{"compound": "interstitial Ti in amorphous HfAl2O5", "system": "Fermi level at mid-gap", "method": "HSE06 on r²SCAN geometries", "remark": "not checked against measurements; a learned potential made the glass", "most stable charge state [e]": 4}
{"compound": "an extra Sc atom in amorphous Si2N2O", "system": "Fermi level at mid-gap", "method": "PBEsol on r²SCAN geometries", "remark": "not checked against measurements; a learned potential made the glass; the guest binds to a flaw of the glass in some cells", "most stable charge state [e]": 1}
{"compound": "an extra Ru atom in amorphous La2Hf2O7", "system": "Fermi level at mid-gap", "method": "PBEsol on r²SCAN geometries", "remark": "not checked against measurements; a learned potential made the glass", "most stable charge state [e]": 0.00}
{"compound": "an extra La atom in amorphous HfSiO4", "system": "Fermi level at mid-gap", "method": "HSE06 on r²SCAN geometries", "remark": "not checked against measurements; a learned potential made the glass", "most stable charge state [e]": 3}
{"compound": "InP", "space_group": "F-43m, no. 216", "system": "Li_i at the 90° In-core Shockley partial, Burgers vector 1/6⟨112⟩, line along ⟨110⟩, glide plane (111), core structure: glide set, with the double-period reconstruction, one defect per 16.7 Å of line", "method": "HSE06 on r²SCAN geometries", "remark": "not checked against measurements", "most stable charge state (at the core, Fermi level 64% of the way up the gap) [e]": 1, "most stable charge state (in the bulk, Fermi level 64% of the way up the gap) [e]": 1}
{"compound": "SiC", "space_group": "F-43m", "system": "interstitial F at the Si core of the Lomer edge dislocation, Burgers vector 1/2⟨110⟩, line along ⟨110⟩, glide plane (001), core structure: 5/7 ring, one defect per 12.3 Å of line", "method": "HSE06 on r²SCAN geometries", "remark": "not checked against measurements; the crystal between the cell's cores is strongly sheared", "most stable charge state (at the core, Fermi level at mid-gap) [e]": 1, "most stable charge state (in the bulk, Fermi level at mid-gap) [e]": 1, "transition level above the bulk valence band (+1/0, at the core) [eV]": 1.84, "transition level above the bulk valence band (+1/-1, in the bulk) [eV]": 1.15}
{"compound": "GaP", "space_group": "F-43m, no. 216", "system": "P-site S impurity at the Lomer edge dislocation with Ga core, Burgers vector 1/2⟨110⟩, line along ⟨110⟩, glide plane (001), core structure: 5/7 ring, one defect per 15.4 Å of line", "method": "HSE06 on r²SCAN geometries", "remark": "not checked against measurements; the crystal between the cell's cores is strongly sheared", "most stable charge state (at the core, Fermi level at mid-gap) [e]": 1, "most stable charge state (in the bulk, Fermi level at mid-gap) [e]": 1}
{"compound": "interstitial Na in amorphous GeS2", "system": "Fermi level at mid-gap", "method": "PBEsol on r²SCAN geometries", "remark": "not checked against measurements; a learned potential made the glass; the cell was lower at charge 0, which isn't counted; the guest binds to a flaw of the glass in some cells", "most stable charge state [e]": 1}
{"compound": "Si", "space_group": "Fd-3m, no. 227", "system": "substitutional Re on the Si site at a perfect 60° dislocation, Burgers vector 1/2⟨110⟩, line along ⟨110⟩, glide plane (111), core structure: glide set, with a 5/7 ring and its core atoms paired along the line, one defect per 15.4 Å of line", "method": "HSE06 on r²SCAN geometries", "remark": "not checked against measurements", "most stable charge state (at the core, Fermi level at mid-gap) [e]": -1, "most stable charge state (in the bulk, Fermi level at mid-gap) [e]": -1, "transition level above the bulk valence band (0/-1, at the core) [eV]": 0.47, "transition level above the bulk valence band (0/-1, in the bulk) [eV]": 0.48}
{"compound": "AlAs", "space_group": "F-43m, no. 216", "system": "Mg substituting for Al at the As core of a 30° Shockley partial, Burgers vector 1/6⟨112⟩, line along ⟨110⟩, glide plane (111), core structure: glide set, with its core atoms paired along the line, one defect per 16.1 Å of line", "method": "HSE06 on r²SCAN geometries", "remark": "not checked against measurements", "most stable charge state (at the core, Fermi level at mid-gap) [e]": -1, "most stable charge state (in the bulk, Fermi level at mid-gap) [e]": -1}
{"compound": "an extra Pt atom in fluorosilicate glass (SiOF) with 7% F", "system": "Fermi level at mid-gap", "method": "r²SCAN", "remark": "not checked against measurements; the glass is a bond-switching model", "most stable charge state [e]": 0.00}
{"compound": "interstitial Ni in amorphous Y2O3", "system": "Fermi level at mid-gap", "method": "DD-PBE0 on r²SCAN geometries", "remark": "not checked against measurements; a learned potential made the glass", "most stable charge state [e]": 1}
{"compound": "ZnO", "space_group": "P63mc", "system": "Al on Zn's site at the threading screw (c-type) dislocation, Burgers vector [0001], line along [0001], lowest core structure found, one defect per 10.4 Å of line", "method": "HSE06 on r²SCAN geometries", "remark": "not checked against measurements", "most stable charge state (at the core, Fermi level at mid-gap) [e]": 1, "most stable charge state (in the bulk, Fermi level at mid-gap) [e]": 1}
{"compound": "C", "space_group": "Fd-3m, no. 227", "system": "90° Shockley partial dislocation with an H interstitial, Burgers vector 1/6⟨112⟩, line along ⟨110⟩, glide plane (111), core structure: glide set, with the double-period reconstruction, one defect per 10.1 Å of line", "method": "HSE06 on r²SCAN geometries", "remark": "not checked against measurements", "most stable charge state (at the core, Fermi level at mid-gap) [e]": 0.00, "most stable charge state (in the bulk, Fermi level at mid-gap) [e]": 0.00, "transition level above the bulk valence band (+1/0, at the core) [eV]": 0.93, "transition level above the bulk valence band (0/-1, at the core) [eV]": 3.42, "transition level above the bulk valence band (+1/0, in the bulk) [eV]": 1.55, "transition level above the bulk valence band (0/-1, in the bulk) [eV]": 3.97}
{"compound": "an extra La atom in amorphous Si4O5N2", "system": "Fermi level at mid-gap", "method": "r²SCAN", "remark": "not checked against measurements; a learned potential made the glass", "most stable charge state [e]": 1}
{"compound": "interstitial Sb in amorphous La2O3", "system": "Fermi level at mid-gap", "method": "DD-PBE0 on r²SCAN geometries", "remark": "not checked against measurements; a learned potential made the glass; this method may prefer other sites", "most stable charge state [e]": 3}